{"formula": "MgMn4S5", "sg": "I4/mmm, tetragonal", "xc": "r2SCAN, at 300 K with vibrations", "equilibrium volume at 300 K (r2SCAN + phonons) [Å3/atom]": 17.61}
{"formula": "CoRh3O6", "sg": "R-3, rhombohedral", "case": "temperature: 300", "xc": "Boltzmann equation in PET-MAD, on a structure that the potential relaxed and DFT didn't", "mean LTC at 300 K (phonon Boltzmann equation, machine-learned force field) [W/m·K]": 11.12, "maximum directional lattice thermal conductivity κ_lat at T = 300 K (BTE with MLIP force constants) [W/m·K]": 11.71, "Boltzmann-transport lattice thermal conductivity κ_l along the poorest-conducting direction at 300 K from a machine-learned force field [W/m·K]": 10.82, "lattice thermal conductivity anisotropy ratio κ_max/κ_min at 300 K (BTE, machine-learned potential)": 1.08, "orientation-averaged phonon thermal conductivity at 300 K excluding phonon-isotope scattering (BTE with MLIP force constants) [W/m·K]": 11.12, "mean frequency-normalised phonon linewidth at 300 K from MLIP-based Boltzmann transport [%]": 1.04}
{"formula": "Sn4WO11", "sg": "P-1", "case": "(100) surface", "xc": "GGA-PBEsol", "E_vac − E_VBM [eV]": 7.92}
{"formula": "BiIn2Se4", "sg": "Imma, orthorhombic", "xc": "r2SCAN+rVV10", "bulk modulus K [GPa]": 53}